{"compound": "Y4Zr3O12", "space_group": "P-1", "method": "PBEsol", "calculated band gap [eV]": 4.16}
{"compound": "Ca2Au3Ga4Al", "space_group": "C222", "system": "substitutional indium impurity at the gallium site (site 2 of 3), substituted fraction x = 1/12", "method": "r²SCAN", "cell parameter a [Å]": 5.899, "unit-cell parameter b [Å]": 5.908, "lattice parameter c [Å]": 11.54, "average distance from the dopant site to its 8 nearest neighbors [Å]": 2.865, "volume change per atom [%]": 1.340}
{"compound": "pyrite-type PbO2", "space_group": "Pa-3", "system": "Co substituting for Pb, 1 in 8", "method": "HSE06", "calculated widest gap in the density of states around E_F [eV]": 0.448, "calculated energy gap between occupied and unoccupied states [eV]": 0.448, "experiment": "undoped PbO2 (β, P42/mnm): optical gap 1.7 eV"}
{"compound": "WMo2O8", "system": "isolated sheet", "method": "HSE06", "remark": "doubtful", "work function [eV]": 5.79}
{"compound": "Ti3NbGe5Si3", "space_group": "P2", "system": "Cu substituting for Ge (next to 4 Ge, 1 Nb, 5 Si and 4 Ti), 1 in 15", "method": "r²SCAN", "substitution energy [eV]": 0.75}
{"compound": "La6Ir2PtNi", "space_group": "R3", "method": "r²SCAN", "cell parameter a [Å]": 7.208, "lattice parameter c [Å]": 19.89}
{"compound": "Zr2Co2Sn", "space_group": "P4/mbm", "system": "(100) surface, 3.5 Å thick", "method": "PBEsol", "work function [eV]": 3.47}
{"compound": "TiV2", "space_group": "I4/mmm", "system": "(110) surface, 8.6 Å thick", "method": "MEAM (force field)", "E_surf [J m⁻²]": 2.77}
{"compound": "CdCrF6", "space_group": "R-3", "system": "substitutional silver impurity at the cadmium site, substituted fraction x = 1/4", "method": "HSE06", "remark": "doubtful", "calculated widest gap in the density of states around E_F [eV]": 1.462, "calculated energy gap between occupied and unoccupied states [eV]": 1.401, "total spin moment per cell [μ_B]": 3, "largest atomic spin magnetic moment [μ_B]": 1.931}
{"compound": "Mg6Ag2Ga", "space_group": "P-3m1", "system": "neutral magnesium monovacancy (next to 4 Ag and 10 Mg), periodic cell with 36 atoms", "method": "HSE06", "electronic density of states near the Fermi level (within about 0.4 eV) [states/eV per atom]": 0.276}
{"compound": "Al2BAs3", "space_group": "Imm2", "system": "(010) surface, 17.1 Å film", "method": "LAK", "calculated band gap [eV]": 1.01}
{"compound": "Fe4Co3Pd", "space_group": "I4/mmm", "system": "(100) surface, 7.7 Å film", "method": "PBEsol", "avg. NN distance r_NN [Å]": 2.386, "slab thickness d between the centres of the outermost atoms [Å]": 6.122, "shortest nearest-neighbor distance [Å]": 2.335}
{"compound": "Au5Cu2", "space_group": "C2/c", "method": "GAM", "remark": "doubtful: it includes the strain energy of another functional's geometry", "formation energy from the elements [eV per atom]": 0.05}
{"compound": "Fr2PdH6", "space_group": "Fm-3m", "system": "(110) surface, 6.4 Å thick", "method": "r²SCAN", "E_surf [J m⁻²]": 0.16}
{"compound": "Hg2MnTcF12", "space_group": "C2/m", "method": "rev-vdW-DF2", "remark": "doubtful: the cell isn't fully relaxed", "formation energy from the elements [eV per atom]": -1.91}
{"compound": "CrPt6Sb", "space_group": "P4/mmm", "system": "neutral platinum monovacancy (next to 2 Cr, 8 Pt and 2 Sb), periodic cell with 32 atoms", "method": "HISS", "electronic density of states near the Fermi level (within about 0.4 eV) [states/eV per atom]": 0.305, "degree of spin polarisation around E_F [%]": 6.28, "total spin moment per cell [μ_B]": 19.06, "largest atomic spin magnetic moment [μ_B]": 3.490}
{"compound": "HfPt3S8", "space_group": "C2/m", "method": "r2SCAN+D3(BJ)", "calculated smallest valence-to-conduction band gap at the same k-point [eV]": 0.843}
{"compound": "Ge3Te4", "space_group": "R-3m", "system": "Co substituting for Ge (site 1 of 2), 1 in 12", "method": "r2SCAN+rVV10", "remark": "doubtful", "substitution energy [eV]": -0.64}
{"compound": "W2TiMoTe8", "space_group": "Pmm2", "system": "neutral Te vacancy (next to 2 Mo and 1 W), 24-atom cell, from the pure elements", "method": "r²SCAN", "remark": "doubtful: it includes the strain energy of another functional's geometry", "ΔE_f [eV]": 3.01}
{"compound": "iron disilicide", "space_group": "P4/mmm", "system": "substitutional aluminum impurity at the silicon site, substituted fraction x = 1/36", "method": "LDA", "electronic density of states near the Fermi level (within about 0.4 eV) [states/eV per atom]": 0.393}
{"compound": "hafnium(IV) telluride", "space_group": "P6_3mc", "system": "substitutional tantalum impurity at the hafnium site, substituted fraction x = 1/8", "method": "r2SCAN+D3(BJ)", "remark": "doubtful", "substitution energy [eV]": 2.00}
{"compound": "zinc orthosilicate", "space_group": "I-42m", "system": "(100) surface, 11.8 Å thick", "method": "LDA", "remark": "doubtful: it includes the strain energy of another functional's geometry", "E_surf [J m⁻²]": 1.05}
{"compound": "Ca2Pt6Si3", "space_group": "P31m", "system": "neutral Si-on-Pt antisite (10-fold site), 33-atom cell", "method": "LDA", "electronic density of states near the Fermi level (within about 0.4 eV) [states/eV per atom]": 0.430}
{"compound": "BaGa", "space_group": "I4/mmm", "system": "(100) surface, 11.0 Å thick", "method": "rVV10+SOC", "remark": "doubtful", "electronic density of states near the Fermi level (within about 0.2 eV) [states/eV per atom]": 1.039}